First-principles data

According to GGA-PBEsol, SrRuTeO6 (P312) (-0.8% uniaxial strain along [0001]) has a V/N of 14 Å³ per atom. According to PET-MAD-S 1.6 (machine-learned potential), hexagonal titanium (Ti) (P6/mmm, hexagonal) (-0.75% uniaxial strain along [0001]) has an energy difference ΔE with respect to the unstrained lattice of 0.572 meV/atom and an axial stress under uniaxial loading (tensile positive) of -1.491 GPa.